Simulation summary

- tetragonal Hg₂Pd₅Sb (space group P4/mmm): r2SCAN bulk modulus K 143 GPa
- tetragonal AlAuReSi (space group P4/nmm): r2SCAN bulk modulus K 198 GPa
- SrYSc4Ga2Si2S2 (space group Cmcm): r2SCAN bulk modulus K 76 GPa
- BeZnSi2P4 (space group I-4): r2SCAN+rVV10 bulk modulus K 99 GPa
- monoclinic Zn₃TeO₄F₄ (space group P2/m): r2SCAN+rVV10 bulk modulus K 137 GPa
- rhombohedral lithium nitrate (space group R3̄c): r2SCAN bulk modulus K 46 GPa; vs expt.: bulk modulus 40 GPa
- CaPd7 (space group P63/mmc): r2SCAN bulk modulus K 145 GPa
- tetragonal PdCs₈I₆ (space group I4/mmm): r2SCAN+rVV10 bulk modulus K 12 GPa
- tetragonal Co₂₀B₇ (space group I4): r2SCAN bulk modulus K 250 GPa
- Mg3Ti4N2 (space group P63/mmc): r2SCAN bulk modulus K 101 GPa
- tetragonal Zn₂MgF₆ (space group P4₂/mnm): PBEsol bulk modulus K 106 GPa
- tetragonal yttrium oxytelluride (space group I4/mmm): r2SCAN+rVV10 bulk modulus K 89 GPa
- K2Cd3Te4 (space group P-3m1): r2SCAN+rVV10 bulk modulus K 25 GPa
- NaCu3S2 (space group I-42d): r2SCAN+rVV10 bulk modulus K 41 GPa
- Na2Si2O5 (space group I4cm): r2SCAN bulk modulus K 40 GPa
- orthorhombic tripotassium vanadate (space group Pnma): r2SCAN bulk modulus K 31 GPa
- tetragonal Sn₂Pd₂TiSc (space group P4̄m2): LDA bulk modulus K 127 GPa
- Mg3Ni3Al2 (space group P4/mmm): r2SCAN bulk modulus K 83 GPa
- trigonal Pd₂PTe₃ (space group P3̄m1): r2SCAN bulk modulus K 46 GPa
- Rb5Sc4O8 (space group Cmmm): r2SCAN+rVV10 bulk modulus K 20 GPa
- orthorhombic Al₄BaO₇ (space group Pnma): r2SCAN bulk modulus K 39 GPa
- triclinic Tc₂W₂O₁₃ (space group P1̄): r2SCAN+rVV10 bulk modulus K 44 GPa
- orthorhombic CoNi₂Bi₃O₈ (space group Pmc2₁): r2SCAN+U bulk modulus K 88 GPa
- Cu9O8(O2) (space group P-1): r2SCAN+U+rVV10 bulk modulus K 138 GPa